Calculated properties

| crystal | space group | system | method | remark | result |
|---|---|---|---|---|---|
| ScAl | Pm-3m | Sn on Al's site | RPBE on r2SCAN geometries | not checked against measurements | solution energy (against bulk Sn and bulk Al) 0.15 eV |
| transition state in the aqueous cleavage of the Ge-O bond of Ge(SiH3)3-OH (a cluster model of SiGe) by H3PO4 | - | 3 further explicit waters, etchant at 1 mol/L, direct path with no adduct; at this point: Ge-O forms, Ge-O breaks and 2 H transfers | B3LYP-D4/C-PCM | - | Ge-O distance (bond to the leaving group) 1.916 Å; magnitude of the imaginary frequency 523 cm-1; Ge-O distance (forming bond) 2.683 Å; angle between the forming bond and the bond to the leaving group 176 degrees |
| decomposition of Rh(C2H4)2* to Rh(C2H4)* + C2H4* on AlCl-covered Al/Rh-terminated RhAl(110) at 5.9 AlCl/nm² | - | slab area 1.01 × 10⁻¹⁴ cm² per cell | harmonic transition-state theory on r2SCAN+rVV10//rev-vdW-DF2 | the same calculation in rev-vdW-DF2 missed its lab check on clean surfaces' barriers; an adsorbed state may be short-lived; the barrier may be too high, as the path starts above the reactants' lowest state; the layer rearranges into a higher form than its reference, and a lower one may exist; the barrier may be too low, as DFT didn't follow the whole path | log10 of the backward rate constant in s⁻¹ (300 °C, per site at unit coverages) -18.3 |
| Mg in place of one Ti atom 5.1 Å below the Si/Ti-terminated Ti5Si3(0001) surface | - | - | BEEF-vdW on rescaled rev-vdW-DF2 geometries | the same calculation in rev-vdW-DF2 missed its lab check on pure metals | substitution energy (Mg taken from solid Mg, Ti returned to solid Ti) 1.39 eV |
| h-BN | - | Mg_B-Si_B, at the measured lattice, charge +1, spin 1/2, about C1 symmetry, nucleus: Mg with 4 N at 1.92 to 2.19 Å, part of the defect, 2.0 Å from the atom with the most spin | HSE06 | - | quadrupole coupling eQVzz/h of ²⁵Mg 11.6 MHz; field-gradient asymmetry η 0.03; net spin on the atom (in its Voronoi cell) 0.003 electrons; net s spin on the atom (in its PAW sphere) -0.003 electrons; net p spin on the atom (in its PAW sphere) 0.001 electrons; net d spin on the atom (in its PAW sphere) 0.003 electrons |
| (110) face of bare tungsten | - | ordered monolayer of the carboxylic acid C12H22O2 (R-COOH → RCOO* + ½ H2, R = undec-10-enyl), molecular coverage 3.54 nm⁻², 1 per periodic cell | optB88-vdW on rev-vdW-DF2 geometries | not checked against measurements; a carboxylate has bent over, and binds through its carbon too | reaction energy per molecule (from the uncoated surface and the gas, negative if favourable) -3.48 eV |
| GeS2 (amorphous) | - | reaction S-S + CH3OH → S-OCH3 + H-S of one molecule with one S-S bond, reacting bond 2.06 Å long, chosen for a low transition-state energy, attacked atom S bonded to 1 S and 1 Ge, leaving atom S bonded to 1 S and 1 Ge, angle 100° to the bond | transition-state theory on r2SCAN+rVV10 | not checked against measurements; a learned potential made the glass; other bonds change too; may be several orders of magnitude too high; the highest of 2 saddles; a higher saddle may lie on the way; no tunnelling or back reaction | log10 of the rate constant in s⁻¹ (once the molecule is beside the bond, 25 °C) -36.4; log10 of the rate per bond in s⁻¹ (in equilibrium with the gas at 1 bar, 25 °C) -36.4 |
| thermal ALD of ZrAl3 on Al-terminated D023-ZrAl3(110) from ZrF4, then Al(CH3CH(CH2)CH3)3 | - | doses: 10 Pa for 2 s then 100 Pa for 10 s, with 5 s purges | a mean-field microkinetic model on RPBE//rev-vdW-DF2 (worse than guessing on published processes) | this model missed its lab check; no growth of ZrAl3; that may be false, as this functional puts deposition too far uphill | net Al growth per cycle (100 °C) 0.00 atoms/nm²; net Zr growth per cycle (100 °C) 0.00 atoms/nm² |
| 4H-SiC (11-20), clean | - | O atom (in OH; bonded to H, and to Si of the surface) of reacted H2O (split into OH (on Si) and H (on C)), at a coverage of 0.93/nm² | PBEsol ΔSCF on r2SCAN+rVV10 geometries | other products may be lower | core-level O 1s binding energy (from the vacuum level of the adsorbate-free surface, calibrated to one measured line) 536.58 eV |
| amorphous In-Ga-Zn oxide (In:Ga:Zn = 10:1:1) | - | In atom (bonded to 4 O; to 5 O without the defect; 2.76 Å from the defect) at interstitial H (charge +1; as a hydroxyl; nearest metals In at 2.6 Å, In at 2.6 Å, Zn at 2.7 Å, In at 2.8 Å and In at 3.3 Å) | HSE06 on r2SCAN geometries | such values missed their lab check, which had only other elements; a learned potential made the glass | quadrupole coupling C_Q of ¹¹⁵In -284 MHz |
| the reaction SiCl2CH3* → CH3* + SiCl2* on Co/Si-terminated CoSi2(110) | - | - | RPBE//rev-vdW-DF2 | - | activation barrier from the adsorbed reactant 1.06 eV |
| fluorinated monoclinic HfO2(-111), with 18.3 F per nm² | - | surface Hf atom (bonded to 4 F and 4 O; 2.2 Å below the adsorbate-free surface's top heavy atom) beside intact adsorbed EtCOOH, coverage 0.76 per nm² | HSE06 ΔSCF on r2SCAN+rVV10 geometries | its lab check passed, but had no case like this; the surface is metastable, as it has a lower form; its calibration, in a metal, may not carry over; a bond of the surface opens; less sure for a transition metal in a compound | core-level Hf 4f7/2 binding energy (from the vacuum level of the adsorbate-free surface, calibrated to one measured line) 24.85 eV |
| Cl-covered Ge(110) | - | neutral Sb atom on Ge's site, 1.36 nm² cell | HSE06-D3(BJ)//r2SCAN+rVV10 | r2SCAN+rVV10 missed its lab check; includes the strain of a crowded layer; its electronic state is in doubt | segregation energy from the sixth atomic layer to the top atomic layer (negative if favourable) -0.57 eV; segregation energy from the sixth atomic layer to the second atomic layer (negative if favourable) -0.45 eV; segregation energy from the sixth atomic layer to the third atomic layer (negative if favourable) -0.06 eV; segregation energy from the sixth atomic layer to the fourth atomic layer (negative if favourable) -0.05 eV; segregation energy from the sixth atomic layer to the top atomic layer, with that site's Cl gone to the gas as ½ Cl2 (negative if favourable) -0.40 eV |
| α-quartz SiO2 | P3221 | B on Si's site next to S on O's site, charge +2, spin 1/2, about C1 symmetry, nucleus: Si with 3 O at 1.58 to 1.60 Å and 1 S at 2.36 Å, 2.36 Å from the atom with the most spin | HSE06 | - | net spin on the atom (in its Voronoi cell) -0.001 electrons; net s spin on the atom (in its PAW sphere) -0.002 electrons; net p spin on the atom (in its PAW sphere) -0.004 electrons |
| CH2OH adsorbed on Mo(110) precovered with 2.3 acac per nm² | - | 1.75 nm² cell, acac: acetylacetonate | r2SCAN+rVV10//rev-vdW-DF2 | the same calculation in rev-vdW-DF2 missed its lab check on clean surfaces; the layer has a lower arrangement that the search missed; the clean surface's cell may differ in width | change in adsorption energy from the clean surface (positive if weaker) 0.25 eV |
| MgO(111) after fluorination, with 13.1 bridging F/nm², plus 1.1 HF/nm² adsorbed | - | reaction HF(g) → HF(surface, split or whole), periodic surface cell, 0.92 nm² in area | r2SCAN+rVV10 | not checked against measurements | mean reaction energy (from zero up to this coverage) -0.16 eV |